Calculated properties

Task: estimate the r2SCAN+rVV10 result for the point defect Ge_In in a sheet of InGa3Se4 (sublattice concentration 1/4) (remark: doubtful: it includes the strain energy of another functional's geometry).
Answer: ΔE_sub 1.78 eV

Task: estimate the PW91 result for Mg2InGa3O8 (R-3m).
Answer: effective mass of electrons 0.26 m₀